Calculated properties

Task: estimate the DFT-r2SCAN result for a Pb atom occupying a Ge lattice site (site 4 of 5) in SnGe8Si3 (C2) (1 out of 24).
Answer: a-axis lattice constant 5.716 angstrom, b lattice parameter 17.11 angstrom, lattice parameter c 5.711 angstrom, ⟨d_NN⟩ (dopant site, 4-fold coordination) 2.656 angstrom and lattice volume change on a per-atom basis 1.709 %

Q: What does DFT-PBEsol give for a (100)-cut slab of ZrCoPt2 (~8 Å thick ({110} of the parent tetragonal lattice))?
A: The a-axis lattice constant is 3.887 angstrom, the b lattice parameter is 7.981 angstrom, the mean nearest-neighbor separation is 2.659 angstrom and the thickness t measured between outermost atomic centres is 5.812 angstrom.

Task: estimate the DFT-r2SCAN result for a Mo atom occupying a Ti lattice site in BaTiO3 (barium titanium oxide) (Amm2) (1 out of 8).
Answer: a-axis lattice constant 4.005 angstrom, b lattice parameter 5.686 angstrom, lattice parameter c 5.699 angstrom, ⟨d_NN⟩ (dopant site, 6-fold coordination) 2.030 angstrom and lattice volume change on a per-atom basis -0.350 %

Q: What does DFT-r2SCAN give for Ga5Al3Sb8 (Cm)?
A: The a-axis lattice constant is 15.07 angstrom, the b lattice parameter is 8.701 angstrom, the lattice parameter c is 7.526 angstrom and the cell angle beta (conventional cell) is 109.5 °.

Q: What does DFT-r2SCAN give for MgZn5O6 (P2)?
A: The a-axis lattice constant is 4.561 angstrom, the b lattice parameter is 4.558 angstrom and the lattice parameter c is 7.212 angstrom.

Q: What does DFT-r2SCAN give for ordered Ga0.625Al0.375As (P-4m2)?
A: The a-axis lattice constant is 8.023 angstrom and the lattice parameter c is 5.669 angstrom.

Task: estimate the DFT-r2SCAN result for Sr2OsRhO6 (R-3).
Answer: a-axis lattice constant 5.662 angstrom, lattice parameter c 13.36 angstrom, mass per unit volume 7.582 g/cm^3, mean nearest-neighbor separation 2.080 angstrom and Sr–neighbour distance averaged over the 9 closest atoms 2.679 angstrom

Task: estimate the DFT-r2SCAN result for Sc5IrZn4 (P4/mmm).
Answer: a-axis lattice constant 3.299 angstrom and lattice parameter c 16.60 angstrom

Q: What does DFT-r2SCAN give for Ir8Ni3 (C2/m)?
A: The a-axis lattice constant is 8.449 angstrom, the b lattice parameter is 3.738 angstrom, the lattice parameter c is 9.622 angstrom, the mass per unit volume is 19.36 g/cm^3, the mean nearest-neighbor separation is 2.641 angstrom and the cell angle beta (conventional cell) is 104.6 °.

Task: estimate the DFT-r2SCAN result for a 2D sheet of VSnSe4.
Answer: a-axis lattice constant 3.621 angstrom, b lattice parameter 12.75 angstrom and thickness t measured between outermost atomic centres 3.240 angstrom

Q: What does DFT-r2SCAN give for a P atom occupying a Se lattice site in ordered BeSe0.25Te0.75 (P-4m2) (1 out of 8)?
A: The a-axis lattice constant is 3.909 angstrom, the lattice parameter c is 11.06 angstrom, the ⟨d_NN⟩ (dopant site, 4-fold coordination) is 2.160 angstrom and the lattice volume change on a per-atom basis is -0.486 %.

Task: estimate the DFT-r2SCAN result for La6NiSn2 (Fm-3m).
Answer: a-axis lattice constant 10.38 angstrom